DFT results

## NbB2 (niobium diboride) (P6/mmm), iron at an interstitial site (Fe_i)
r²SCAN results
remark: not checked against measurements; the ideal crystal is unstable in this method; it pushes an atom of B off its site
solution energy (against bulk Fe): 5.38 eV

## monoclinic hafnium(IV) oxide (P21/c), complex of an aluminum-on-hafnium substitution and an aluminum-on-hafnium substitution (AlHf–AlHf), net spin moment: 1 μB for charge -1, 0 μB for charge -2, metastable defect configuration for charge -2
DD-r2SCAN results
remark: one charge is never the lowest (negative U)
mass-weighted displacement ΔQ between the charge states (-1/-2): 4.51 amu^½ Å
largest displacement of an atom between the charge states (-1/-2): 0.65 Å

## zircon-type hafnium(IV) silicate, complex of a lanthanum-on-hafnium substitution and an yttrium-on-hafnium substitution (LaHf–YHf), charge 0, spin 1, about C1 symmetry, nucleus: Y with 8 O at 2.19 to 2.60 Å, part of the defect, 5.77 Å from the atom with the most spin
r2SCAN on HSE06 geometries results
remark: the defect's images may have set the spin's place
net spin on the atom (in its Voronoi cell): -0.002 electrons

## amorphous In-Ga oxide (In:Ga = 1:2), O atom (bonded to 1 In and 2 Ga; 3.53 Å from the defect) at an O vacancy (charge +2; the missing O was bonded to 1 In and 2 Ga; nearest metals Ga at 2.0 Å, Ga at 2.3 Å, In at 2.5 Å, Ga at 2.9 Å and Ga at 3.1 Å)
LAK on r2SCAN geometries results
remark: such values missed their lab check; a learned potential made the glass
quadrupole coupling C_Q of ¹⁷O: 4.30 MHz

## Ga-Zn-O in the amorphous phase (Ga:Zn at. ratio 5:1), O atom (bonded to 2 Ga and 1 Zn; 3.12 Å from the defect) at interstitial H (charge -1; as a hydroxyl; nearest metals Ga at 2.4 Å, Ga at 2.5 Å, Ga at 2.6 Å, Ga at 2.6 Å and Ga at 2.9 Å)
HSE06 on r2SCAN geometries results
remark: such values missed their lab check; a learned potential made the glass; metals trap two of the electrons; includes a lasting rearrangement of the glass
quadrupole coupling C_Q of ¹⁷O: 5.44 MHz

## nonpolar orthorhombic Pbcn polymorph of HfO2 at an Ce cation fraction of 6.25%, in-plane lattice fixed to the polar phase's (001) plane at +1% biaxial strain, most stable orientation of this phase, one Hf30Ce2O64 special quasirandom structure
GGA-PBEsol results
remark: not checked against measurements
shortest edge of the pseudocubic cell: 5.096 Å
middle edge of the pseudocubic cell: 5.300 Å
longest edge of the pseudocubic cell: 5.574 Å

## In-Ga-O in the amorphous phase (In:Ga at. ratio 3:1), O atom (neighbours Ga at 1.91 Å (which has 4 O), Ga at 2.06 Å (5 O), In at 2.24 Å (6 O), In at 2.30 Å (5 O); 2.44 Å from the defect) at an O vacancy (charge 0; the missing O was bonded to 2 In and 1 Ga; nearest metals In at 1.9 Å, In at 2.1 Å, Ga at 2.1 Å, In at 3.4 Å and In at 3.5 Å), broadening of 1 eV, energy axis shifted so the ZnO peak matches experiment
LAK with a full core hole on r2SCAN geometries results
remark: not checked against measurements; a learned potential made the glass; it may ionize in a larger cell
peak cross-section of the O K-edge absorption (1st of 5 peaks): 0.72 Mb
peak cross-section of the O K-edge absorption (2nd of 5 peaks): 0.83 Mb
peak cross-section of the O K-edge absorption (3rd of 5 peaks): 0.86 Mb
peak cross-section of the O K-edge absorption (4th of 5 peaks): 0.40 Mb
peak cross-section of the O K-edge absorption (5th of 5 peaks): 0.37 Mb

## In-adatom-stabilized clean InN(0001)-(2×2) surface, neutral Ge atom on In's site, 1.30 nm² surface cell
r2SCAN+rVV10 results
remark: this method missed its lab check; the polar slab has an unscreened field
segregation energy from the fifth atomic layer to an adatom's place (negative if favourable): 0.19 eV
segregation energy from the fifth atomic layer to the top atomic layer (a site that bears an adatom) (negative if favourable): -0.15 eV
segregation energy from the fifth atomic layer to the top atomic layer (a threefold site) (negative if favourable): 0.45 eV
segregation energy from the fifth atomic layer to the third atomic layer (negative if favourable): -0.30 eV

## bixbyite diindium trioxide (Ia-3), complex of an aluminum-on-indium substitution and a nitrogen-on-oxygen substitution (AlIn–NO), charge +2, spin 1/2, on the In site with 6 O at a mean 2.19 Å, about C1 symmetry, nucleus: N with 1 O at 1.37 Å, 1 Al at 1.91 Å and 1 In at 2.53 Å, part of the defect and with the most spin
PBEsol on HSE06 geometries results
isotropic ¹⁴N hyperfine coupling a: 18.4 MHz
axial ¹⁴N hyperfine coupling b (A∥ = a + 2b): 31.4 MHz
quadrupole coupling eQVzz/h of ¹⁴N: -5.41 MHz
net spin on the atom (in its Voronoi cell): 0.644 electrons

## Nb diffusion along the Σ7 (321)[-111] symmetric tilt grain boundary in bcc Mo
GGA-PBEsol results
remark: the same calculation in r2SCAN missed its lab check
migration barrier of the pair of substitutional Nb and a vacancy on Mo sites (along [-111]): 1.90 eV
migration barrier of the pair of substitutional Nb and a vacancy on Mo sites (along [1-45]): 2.18 eV
migration barrier of the Nb interstitial or interstitialcy (along [-111]): 1.41 eV

## isolated Mg atom adsorbed at the B-type ledge of Hf(0001) (triangular microfacet geometry)
r2SCAN+rVV10 results
remark: this method missed its lab check on metal adatoms; the slab's magnetism may be an artefact
adsorption energy at the step's foot, from the free atom (negative if bound): -2.484 eV

## hydroxylated monoclinic ZrO2(-111), with 4.5 bridging OH per nm², C atom (bonded to H, O and 2 C) of intact adsorbed AlMe2(OiPr), coverage 0.75 per nm²
r2SCAN ΔSCF on r2SCAN+rVV10 geometries results
remark: its lab check passed, but had no case like this; a bond of the surface opens
core-level C 1s binding energy (from the vacuum level of the adsorbate-free surface, calibrated to one measured line): 290.98 eV